{"compound": "the gas-phase reaction IrHF5 → IrF4 + HF", "method": "transition-state theory on r2SCAN-D4//PBE0-D3(BJ)", "remark": "not checked against measurements; a lower saddle may have been missed", "decadic logarithm of k∞ in s⁻¹ at a temperature of 200 °C": 3.7, "decadic logarithm of k∞ in s⁻¹ at a temperature of 300 °C": 5.6, "decadic logarithm of k∞ in s⁻¹ at a temperature of 400 °C": 6.8}
{"compound": "the gas-phase reaction TaH(NMe2)4 → Ta(NMe2)3 + HNMe2", "method": "transition-state theory on ωB97M(2)//PBE0-D3(BJ)", "remark": "not checked against measurements; the saddle lies below the separated products", "decadic logarithm of k∞ in s⁻¹ at a temperature of 200 °C": -9.5, "decadic logarithm of k∞ in s⁻¹ at a temperature of 300 °C": -5.5, "decadic logarithm of k∞ in s⁻¹ at a temperature of 400 °C": -2.7}
{"compound": "gas-phase reaction Sn(NEt2)2 → SnH(NEt2) + EtN=CHMe", "method": "transition-state theory on ωB97M-V//PBE0-D3(BJ)", "remark": "not checked against measurements", "decadic logarithm of k∞ in s⁻¹ at a temperature of 200 °C": -0.2, "decadic logarithm of k∞ in s⁻¹ at a temperature of 300 °C": 2.2, "decadic logarithm of k∞ in s⁻¹ at a temperature of 400 °C": 3.9}
{"compound": "gas-phase reaction Nb(NtBu)H(NEt2)2 → Nb(NtBu)(NEt2) + HNEt2", "method": "transition-state theory on PBE0-D3(BJ)", "remark": "not checked against measurements; the saddle lies below the separated products; a ground state's spin is unsure; the products need a change of spin", "decadic logarithm of k∞ in s⁻¹ at a temperature of 200 °C": -11.7, "decadic logarithm of k∞ in s⁻¹ at a temperature of 300 °C": -6.3, "decadic logarithm of k∞ in s⁻¹ at a temperature of 400 °C": -3.4}
{"compound": "gas-phase reaction SnH3Et → SnH4 + C2H4", "method": "transition-state theory on ωB97M-V//PBE0-D3(BJ)", "remark": "not checked against measurements", "decadic logarithm of k∞ in s⁻¹ at a temperature of 200 °C": -26.0, "decadic logarithm of k∞ in s⁻¹ at a temperature of 300 °C": -19.1, "decadic logarithm of k∞ in s⁻¹ at a temperature of 400 °C": -14.3}
{"compound": "the gas-phase reaction AsH2(iPr) → AsH + C3H8", "method": "transition-state theory on ωB97M(2)//ωB97M-V", "remark": "not checked against measurements; the products need a change of spin", "decadic logarithm of k∞ in s⁻¹ at a temperature of 200 °C": -9.4, "decadic logarithm of k∞ in s⁻¹ at a temperature of 300 °C": -5.5, "decadic logarithm of k∞ in s⁻¹ at a temperature of 400 °C": -2.7}
{"compound": "gas-phase reaction HfCl3(OMe) → HfHCl3 + HCHO", "method": "transition-state theory on r2SCAN-D4//PBE0-D3(BJ)", "remark": "not checked against measurements; the saddle lies below the separated products", "decadic logarithm of k∞ in s⁻¹ at a temperature of 200 °C": -15.0, "decadic logarithm of k∞ in s⁻¹ at a temperature of 300 °C": -9.9, "decadic logarithm of k∞ in s⁻¹ at a temperature of 400 °C": -6.4}
{"compound": "the gas-phase reaction Pb(NEt2)2 → PbH(NEt2) + EtN=CHMe", "method": "transition-state theory on ωB97M-V//PBE0-D3(BJ)", "remark": "not checked against measurements", "decadic logarithm of k∞ in s⁻¹ at a temperature of 200 °C": 0.8, "decadic logarithm of k∞ in s⁻¹ at a temperature of 300 °C": 3.0, "decadic logarithm of k∞ in s⁻¹ at a temperature of 400 °C": 4.6}
{"compound": "the gas-phase reaction SnCl3(NiPr2) → SnHCl3 + iPrN=CMe2", "method": "transition-state theory on CCSD(T)//PBE0-D3(BJ)", "remark": "not checked against measurements", "decadic logarithm of k∞ in s⁻¹ at a temperature of 200 °C": -10.9, "decadic logarithm of k∞ in s⁻¹ at a temperature of 300 °C": -6.7, "decadic logarithm of k∞ in s⁻¹ at a temperature of 400 °C": -3.7}
{"compound": "the gas-phase reaction PH2(OSiMe3) → PH + SiMe3(OH)", "method": "transition-state theory on CCSD(T)//PBE0-D3(BJ)", "remark": "not checked against measurements; the products need a change of spin", "decadic logarithm of k∞ in s⁻¹ at a temperature of 200 °C": -16.8, "decadic logarithm of k∞ in s⁻¹ at a temperature of 300 °C": -11.5, "decadic logarithm of k∞ in s⁻¹ at a temperature of 400 °C": -7.7}
{"compound": "gas-phase reaction AlCl2(O2CH) → AlHCl2 + CO2", "method": "transition-state theory on PBE0-D3(BJ)", "remark": "not checked against measurements", "decadic logarithm of k∞ in s⁻¹ at a temperature of 200 °C": -6.4, "decadic logarithm of k∞ in s⁻¹ at a temperature of 300 °C": -2.9, "decadic logarithm of k∞ in s⁻¹ at a temperature of 400 °C": -0.4}
{"compound": "gas-phase reaction SbH2Cl → SbH + HCl", "method": "transition-state theory on CCSD(T)//ωB97M-V", "remark": "not checked against measurements; the products need a change of spin", "decadic logarithm of k∞ in s⁻¹ at a temperature of 200 °C": -9.0, "decadic logarithm of k∞ in s⁻¹ at a temperature of 300 °C": -5.0, "decadic logarithm of k∞ in s⁻¹ at a temperature of 400 °C": -2.2}